{"compound": "a-SiO2/a-InGaZnO4 interface with a nearby oxygen vacancy", "system": "5.5 Å into the amorphous SiO2 from interface 1, total charge +1, reaction: among the atoms of Si-H-Si, a step that breaks O-Si and Si-H and forms In-O, O-H and Si-Si", "method": "r²SCAN + transition-state theory with a kT/h prefactor", "remark": "one path at one site in one model; a more direct path may be much lower; not checked against measurements", "log10 of the zero-point-energy-corrected forward reaction frequency in Hz (s⁻¹) at 125 °C": -51.2, "log10 of the zero-point-energy-corrected forward reaction frequency in Hz (s⁻¹) at 400 °C": -24.8, "log10(k_reverse [s⁻¹]) at 125 °C, incl. ZPE": -31.1, "log10(k_reverse [s⁻¹]) at 400 °C, incl. ZPE": -12.9}